Calculated properties

Q: What does LDA give for monoclinic (P21/c) HfO2 with Ti on 12.5% of the cation sites (clamped to the polar phase's (001) plane at +2% biaxial strain, in its own lowest orientation, one quasi-random Hf28Ti4O64 cell) (remark: not checked against measurements)?
A: The energy relative to the polar Pca21 film is -85.4 meV per formula unit.

Task: estimate the LDA result for antipolar orthorhombic (Pbca) HfO2 with Y on 12.5% of the cation sites and compensating vacancies on 3.12% of the O sites (clamped to the polar phase's (001) plane at 0% biaxial strain, in its own lowest orientation, one quasi-random Hf28Y4O62 cell) (remark: not checked against measurements).
Answer: energy relative to the polar Pca21 film -2.3 meV per formula unit

Q: What does PBEsol give for tetragonal (P42/nmc) ZrO2 (clamped to the polar phase's (011) plane at +2% biaxial strain, in its own lowest orientation) (remark: the same calculation in r2SCAN+rVV10 missed its lab check)?
A: The energy relative to the polar Pca21 film is 40.6 meV per formula unit.

Q: What does LDA give for polar o-Hf0.5Zr0.5O2 with 3.12% of the cations replaced by Be and 1.56% of the O sites left vacant as compensation (clamped to the polar phase's (001) plane at +2% biaxial strain, in its own lowest orientation, one quasi-random Zr16Hf15BeO63 cell) (remark: not checked against measurements)?
A: The energy relative to the polar Pca21 film is -14.6 meV per formula unit.

Task: estimate the r2SCAN result for the antipolar Pbca phase of Hf0.5Zr0.5O2 with Sr substituted on 3.12% of the cation sites and 1.56% of the O sites vacant for charge compensation (clamped to the polar phase's (111) plane at +1% biaxial strain, in its own lowest orientation, one quasi-random Zr16Hf15SrO63 cell) (remark: not checked against measurements).
Answer: energy relative to the polar Pca21 film -8.2 meV per formula unit

Task: estimate the r2SCAN result for antipolar orthorhombic (Pbca) HfO2 with Mg on 6.25% of the cation sites and compensating vacancies on 3.12% of the O sites (clamped to the polar phase's (001) plane at -2% biaxial strain, in its own lowest orientation, one quasi-random Hf30Mg2O62 cell) (remark: not checked against measurements).
Answer: energy relative to the polar Pca21 film -40.8 meV per formula unit

Q: What does HSE06 on r2SCAN+rVV10 geometries give for polar orthorhombic (Pca21) HfO2 with Y on 6.25% of the cation sites and Ta on 6.25% of the cation sites (clamped to the polar phase's (001) plane at 0% biaxial strain, in its own lowest orientation, one quasi-random Hf28Y2Ta2O64 cell) (remark: not checked against measurements)?
A: The energy relative to the polar Pca21 film is 0.0 meV per formula unit.

Q: What does LDA give for polar o-ZrO2 with 3.12% of the cations replaced by Be and 1.56% of the O sites left vacant as compensation (clamped to the polar phase's (111) plane at 0% biaxial strain, in its own lowest orientation, one quasi-random Zr31BeO63 cell) (remark: not checked against measurements)?
A: The energy relative to the polar Pca21 film is -0.1 meV per formula unit.

Task: estimate the HSE06 on r2SCAN+rVV10 geometries result for t-phase HfO2 (P42/nmc) with 6.25% Sc (cation-site basis) and 1.56% compensating O vacancies (O-site basis) (clamped to the polar phase's (111) plane at +1% biaxial strain, in its own lowest orientation, one quasi-random Hf30Sc2O63 cell) (remark: the same calculation in r2SCAN+rVV10 missed its lab check; the tetragonal cell is distorted, and is tetragonal only on average).
Answer: energy relative to the polar Pca21 film 42.6 meV per formula unit

Task: estimate the HSE06 on r2SCAN+rVV10 geometries result for polar o-HfO2 with 6.25% of the cations replaced by Y and 1.56% of the O sites left vacant as compensation (clamped to the polar phase's (001) plane at +3% biaxial strain, in its own lowest orientation, one quasi-random Hf30Y2O63 cell) (remark: not checked against measurements).
Answer: energy relative to the polar Pca21 film -23.5 meV per formula unit

Task: estimate the LDA result for tetragonal (P42/nmc) ZrO2 with Al on 6.25% of the cation sites and Ta on 6.25% of the cation sites (clamped to the polar phase's (001) plane at 0% biaxial strain, in its own lowest orientation, one quasi-random Zr28Al2Ta2O64 cell) (remark: the same calculation in r2SCAN+rVV10 missed its lab check).
Answer: energy relative to the polar Pca21 film 2.8 meV per formula unit

Task: estimate the LDA result for t-phase ZrO2 (P42/nmc) with 6.25% Ga (cation-site basis) and 1.56% compensating O vacancies (O-site basis) (clamped to the polar phase's (001) plane at -1% biaxial strain, in its own lowest orientation, one quasi-random Zr30Ga2O63 cell) (remark: the same calculation in r2SCAN+rVV10 missed its lab check).
Answer: energy relative to the polar Pca21 film -20.7 meV per formula unit

Q: What does HSE06 on r2SCAN+rVV10 geometries give for Hf0.5Zr0.5O2 with the antipolar Pbca structure (clamped to the polar phase's (011) plane at -3% biaxial strain, in its own lowest orientation, one quasi-random Hf16Zr16O64 cell) (remark: not checked against measurements)?
A: The energy relative to the polar Pca21 film is -15.9 meV per formula unit.